First-principles data

MnBaSiSe4 in No. 11 was studied in r2SCAN+rVV10, where its gap slope with pressure equals 22.7 meV/GPa, its computed gap slope with log volume equals -0.79 eV, its computed least direct gap slope with log volume equals -0.26 eV, its log moment slope with log volume equals 0.07 and its hydrostatic bulk modulus equals 34.8 GPa.

InSc2C in No. 166 was studied in DFT-r2SCAN, where its absorption of a small sphere in water (400 to 700 nm) equals 17 μm²/μm³ and its absorption of a small sphere in water (700 to 1350 nm) equals 6.2 μm²/μm³.

Ag2O(SeO4) in Pnnm was studied in r2SCAN shifted to the HSE06 gap, where its refractive index at long wavelengths equals 2.61, its electronic permittivity equals 6.79, its refractive index at 589 nm equals 1.78, its birefringence at long wavelengths equals 1.036, its birefringence at 589 nm equals 3.698 and its onset of direct absorption at 1 per μm equals 1.31 eV.

Al2GaInS6 in No. 15 was studied in DFT-r2SCAN, where its electron mass (at 7° from a) equals 0.29 m_e, its electron mass (at 7° from the normal to the ab plane) equals 0.43 m_e and its electron mass (along b) equals 0.45 m_e.